[HSE06 on r2SCAN geometries] a-In-Zn-O (cation ratio In:Zn = 2:1), O atom (bonded to 2 In and 2 Zn; to 3 In and 2 Zn without the defect; 3.24 Å from the defect) at an O vacancy holding one H (charge -1; as H on metal; the missing O was bonded to 3 In; nearest metals In at 2.0 Å, In at 2.0 Å, In at 2.2 Å, In at 3.3 Å and In at 3.8 Å) (remark: such values missed their lab check; a learned potential made the glass; the structure isn't a minimum in HSE06; it may ionize in a larger cell; metals trap two of the electrons, and in HSE06 such forms are almost never as stable as charge +1; includes a lasting rearrangement of the glass): quadrupole coupling C_Q of ¹⁷O = -2.99 MHz